First-principles data

Y<sub>2</sub>MgAu<sub>4</sub>Al<sub>3</sub> (space group P-4m2) | r2SCAN | average Bader volume per Y atom: 16.9 Å³ | average Bader volume per Mg atom: 5.9 Å³ | average Bader volume per Au atom: 33.2 Å³ | average Bader volume per Al atom: 9.1 Å³
CaMg<sub>9</sub>Zn<sub>2</sub> (space group I4<sub>1</sub>/amd) | r2SCAN | hyperbolic spectral bandwidth Δ(ħω): 0.00 eV | interband ε<sub>2</sub> averaged over 800–2500 nm: 82
C5H4LiNO3S (space group P-1) | r2SCAN+rVV10 | d<sub>NN</sub>(C–H): 1.08 angstrom | d<sub>NN</sub>(C–N): 1.33 angstrom | shortest C–C distance: 1.39 angstrom | d<sub>NN</sub>(O–S): 1.45 angstrom | d<sub>NN</sub>(Li–O): 1.87 angstrom
Pd<sub>6</sub>Zn<sub>5</sub>In (space group Cmmm) | r2SCAN | interband contribution to ε<sub>2</sub> at 0.5 eV: 24 | interband contribution to ε<sub>2</sub> at 0.75 eV: 21 | interband contribution to ε<sub>2</sub> at 1 eV: 19 | interband contribution to ε<sub>2</sub> at 1.25 eV: 13 | interband contribution to ε<sub>2</sub> at 1.5 eV: 10 | interband contribution to ε<sub>2</sub> at 2 eV: 8.2
D022 Pd<sub>3</sub>In | r2SCAN | interband contribution to ε<sub>2</sub> at 3 eV: 9.2 | interband contribution to ε<sub>2</sub> at 5 eV: 5.0
Ca(OH)I·4H<sub>2</sub>O (space group P-1) | r2SCAN+rVV10 shifted to the HSE06 gap | refractive index at 589 nm in a direction 38° from the b axis: 1.71 | refractive index at 589 nm in a direction 53° from the b axis: 1.72 | n(589 nm) at 30° from c: 1.74
In3IBr2 (space group I4/mmm) | r2SCAN+rVV10 | electron eff. mass (ab plane): 0.32 m0 | effective mass of electrons along the crystallographic c axis: 0.30 m0
Zn<sub>4</sub>Ga<sub>3</sub>Al<sub>4</sub> (space group Amm2) | r2SCAN (remark: metallic, and in good metals electrons carry most of the heat) | bulk/shear modulus ratio: 4.36 | longitudinal wave speed c<sub>L</sub>: 4.33 km s⁻¹ | transverse sound velocity: 1.81 km s⁻¹ | mean sound speed: 2.05 km s⁻¹ | θ<sub>D</sub>: 240 K | minimum lattice thermal conductivity: 0.68 W m⁻¹ K⁻¹
Sc<sub>4</sub>Ni<sub>3</sub>Si (space group Pmm2) | r2SCAN | reflectivity (450 nm): 46 % | reflectivity (550 nm): 54 % | reflectivity (633 nm): 56 % | reflectivity (650 nm): 57 %
Sr<sub>2</sub>BiVO<sub>6</sub> (space group Cmc2<sub>1</sub>) | r2SCAN | conduction-band effective mass: 13.00 m0
La<sub>4</sub>IrSe<sub>2</sub>S (space group P2/m) | r2SCAN+rVV10 | lightness (L*): 56 | CIE a*: -2 | CIE 1976 b* coordinate: -13 | colour coordinate C* (CIELAB): 13
Sr<sub>3</sub>In<sub>2</sub>(SeO<sub>3</sub>)<sub>6</sub> (space group R-3c) | r2SCAN | conduction-band density-of-states effective mass: 2.2 m0 | effective density of states in the conduction band at 300 K: 8.4e+19 cm⁻³ | splitting between the lowest and second-lowest conduction bands: 0.00 eV | hole mass: 36 m0 | m<sub>h</sub>* (DOS): 21 m0 | 300 K effective density of valence-band states N<sub>V</sub>: 2.4e+21 cm⁻³